Simulation summary

Crystal & Space group & Functional & Remark & Highest phonon wavenumber at q = 0 (without LO–TO splitting) [1/cm] \\
\hline
ScCu$_{2}$AlO$_{4}$ & P-3m1, #164 & SevenNet-l3i5 (machine-learned potential) & without LO-TO splitting & 747 \\
LaYTi$_{2}$O$_{6}$ & P-3m1, #164 & MACE-MPA-0 (machine-learned potential) & without LO-TO splitting & 607 \\